Computed values

| Formula | Functional | Energy relative to the R3m structure [meV/atom] |
|---|---|---|
| wurtzite carborundum | MEAM (force field) | 4.41 |